Computed values

Within optB88-vdW//rev-vdW-DF2, the dissociation of adsorbed CH3C(O)O into adsorbed CH3CO and O on Ir(111) (remark: the same calculation in rev-vdW-DF2 missed its lab check) is found to have an Ea from the adsorbed reactant of 1.41 eV. the reaction C2H6* → C2H5* + H* on Mo(110) was studied in optB88-vdW//rev-vdW-DF2 (remark: the same calculation in rev-vdW-DF2 missed its lab check), where its Ea from the adsorbed reactant equals 0.76 eV and its apparent activation energy relative to the gas-phase reactant equals 0.46 eV.